Formula, Space group, Case, Method, Remark, Electrical resistivity as a 5 nm thin film at 295 K [μΩ·cm], Electrical resistivity as a 10 nm thin film at 295 K [μΩ·cm], Electrical resistivity as a 20 nm thin film at 295 K [μΩ·cm]
Ta-Be compound Ta2Be, I4/mcm, "J ⟂ [001] within the (110) surface plane, single crystal, Fuchs-Sondheimer-type diffuse surfaces with p = 0", r2SCAN + a Boltzmann size-effect model, not checked against measurements; its bulk resistivity comes from a calculation that missed its lab check, 52.5, 44.0, 39.8